DFT results

At the rev-vdW-DF2 level, cyclo-CH2CH2CH2CH2CH2CH2 adsorbed on Ir(100) shows a ΔZPVE on adsorption of -0.1 eV, a net charge of the adsorbed species by Bader analysis of 0.11 e, an adsorption-induced work function change at a coverage of one adsorbate per 1.19 nm² of -0.83 eV and a top harmonic vibrational frequency of the adsorbed species of 2973 1/cm.
According to rev-vdW-DF2, surface-bound CH2CHNCH2 on aluminum-terminated Ni2Al3(10-11) has a ΔZPVE on adsorption of 0.06 eV, a net charge of the adsorbed species by Bader analysis of -1.59 e, an adsorption-induced work function change at a coverage of one adsorbate per 1.21 nm² of -0.17 eV and a top harmonic vibrational frequency of the adsorbed species of 3054 1/cm.
At the rev-vdW-DF2 level, CH3Br adsorbed on Si-terminated ZrSi2(021) (axes c < a < b) shows a ΔZPVE on adsorption of 0.01 eV, a net charge of the adsorbed species by Bader analysis of -0.09 e, an adsorption-induced work function change at a coverage of one adsorbate per 0.92 nm² of -0.70 eV and a top harmonic vibrational frequency of the adsorbed species of 3105 1/cm.